With SevenNet-0 (machine-learned potential), we obtain for NiAs-type iron telluride (P63/mmc before relaxation) a formation enthalpy of -0.02 eV per atom.